Within mBEEF, ZrSc2CuO (No. 123) is found to have a theoretical band gap E_g of 0.0 eV. Within DFT-LDA, Ni2LaMgP2 (No. 164) (biaxially strained by -1% in the (11-20) plane) is found to have a theoretical band gap E_g of 0.0 eV. L12 Co3Ti (-3.6% equibiaxial strain in (111), other strain components zero) was studied in PBEsol+DMFT, where its theoretical band gap E_g equals 0.0 eV. Within HISS, GaAlAsBi (No. 156) is found to have a theoretical band gap E_g of 0.0 eV.